Simulation summary

| crystal | space group | case | method | remark | defect formation enthalpy ΔHf [eV] |
|---|---|---|---|---|---|
| CdSnZnO3 | P21/m | neutral Cd-on-Sn antisite, 24-atom cell, from the pure elements | LDA | doubtful: it includes the strain energy of another functional's geometry | 1.5 |
| HfFe2Ge | Fm-3m | neutral Vac_Ge, 32-atom cell, from the pure elements | PBEsol | doubtful | 5.3 |
| InBi2Te4 | R-3m | neutral Vac_Te (3-fold site), 28-atom cell, from the pure elements | HSE06+D3(BJ) | doubtful: it includes the strain energy of another functional's geometry | 1.7 |
| NbMoN2 | P-6m2 | neutral Vac_N, 36-atom cell, from the pure elements | HSE06 | doubtful: it includes the strain energy of another functional's geometry | 1.2 |
| Zr5N2 | P-1 | neutral Vac_Zr (site 1 of 3), 28-atom cell, N-rich | HSE06 | doubtful: it includes the strain energy of another functional's geometry | 2.5 |
| ScSi2TaO8 | I-4 | neutral O interstitial, 24-atom cell, from the pure elements | WC | doubtful: it includes the strain energy of another functional's geometry | 2.4 |
| Fe5Al4Si | P4/mmm | neutral Fe_Al (14-fold site), 40-atom cell, from the pure elements | r2SCAN | doubtful: it includes the strain energy of another functional's geometry | 0.8 |
| La5Pb3Se | P6_3/mcm | neutral Se_i, 36-atom cell, from the pure elements | rev-vdW-DF2 | doubtful: it includes the strain energy of another functional's geometry | -1.4 |
| In3PAs2 | P6_3mc | neutral F_i, 36-atom cell, from the pure elements | optB88-vdW | doubtful: it includes the strain energy of another functional's geometry | -2.4 |
| ordered Sn0.75Ge0.25O2 | Cm | neutral Vac_Sn (site 1 of 3), 36-atom cell, from the pure elements | PBEsol | - | 11.8 |
| MgCd4HgS6 | Cm | neutral Hg_Cd (site 2 of 4), 36-atom cell, from the pure elements | HSE06 | - | 1.1 |
| Ba2PdAg3Sb4 | P-4m2 | neutral Ag_i, 30-atom cell, from the pure elements | r2SCAN | - | 0.9 |